Calculated properties

Formula	System	Method	Remark	Result
the gas-phase dissociation Ru(CO)3(tBu-dad)⁺ → Ru(CO)2(tBu-dad)⁺ + CO	tBu-dad: 1,4-di-tert-butyl-1,4-diazabutadiene	ωB97M-V//ωB97X-D3(BJ)	not checked against measurements; far from the other functionals	dissociation energy at 0 K 0.95 eV
fragmentation of gaseous GeF(NH2)2 into GeF(NH2) and NH2⁻ upon electron capture	-	CCSD(T)//ωB97X-D3(BJ)	not checked against measurements	thermodynamic energy threshold E_thr at 0 K 0.64 eV
pristine Ru(0001)	reaction Ru(EtCp)(dmpd) → C14H19Ru* + H* (by C-H scission; Ru(EtCp)(dmpd) = (2,4-dimethylpentadienyl)(ethylcyclopentadienyl)ruthenium) at a full inhibitor layer of pyridine (bound by pyridine → pyridine*; 2.5 per nm²), lateral cell area 1.57 nm², under 10 Pa of gas	transition-state theory on optB88-vdW//r2SCAN+rVV10	not checked against measurements; with estimated vibrations	activation energy for reaction out of the adsorbed state from the Arrhenius equation at 250 °C 2.02 eV; base-10 logarithm of the unimolecular rate constant from the adsorbed state in s⁻¹ at 250 °C -5.4; log10(k_rev/s⁻¹) at 250 °C 8.1; log10 of the probability of reaction per gas-surface collision at 250 °C -15.9
hydroxylated m-HfO2(-111) with terminal and bridging OH coverages of 2.3 and 2.3 nm⁻²	Hf atom (bonded to 4 O, and to 2 O of the surface) of intact adsorbed Hf(OMe)4, surface coverage 0.76 nm⁻²	HSE06 ΔSCF on r2SCAN+rVV10 geometries	its lab check passed, but had no case like this; a bond of the surface opens; less sure for a transition metal in a compound	Hf 4f7/2 core-level shift with respect to the substrate line 0.14 eV
bare Si(001)-2×1	band of the Si-H stretch of SiH bonded to three Si (one mode per cell) at the reacting site after the step PH3(g) → PH2* + H* (at the two atoms of one dimer (bare Si and bare Si)), 2.4 nm² supercell	DFT-PBEsol	the product may have lower forms	vibrational frequency in the harmonic approximation 2100 cm-1
an isolated pair of neutral N and Ga atoms	lowest electronic state found, relative to the separate atoms	scalar-relativistic LDA	not checked against measurements	two-body interaction energy at 1.5 Å separation -1.800 eV; two-body interaction energy at 1.6 Å separation -2.559 eV
amorphous phase of In-Ga-Zn-O with 1:2:1 cation stoichiometry	O atom (bonded to 2 Ga; 3.09 Å from the defect) at an O vacancy (charge 0; the missing O was bonded to 3 Ga; nearest metals Ga at 1.6 Å, Ga at 1.6 Å, Ga at 2.4 Å, Ga at 3.2 Å and Zn at 3.4 Å)	DFT-r2SCAN	such values missed their lab check; a learned potential made the glass	¹⁷O quadrupole coupling C_Q (eQV_zz/h) -5.56 MHz; η (EFG) 0.69
aqueous conversion of [BiCl3(H2O)3] (octahedral, singlet) to [BiCl3(H2O)] (seesaw, singlet)	balanced with H2O(l)	LC-ωPBE-D3(BJ)/SMD//B3LYP-D4 with no outer waters	not checked against measurements	standard Gibbs free energy change at 25 °C -15.4 kJ/mol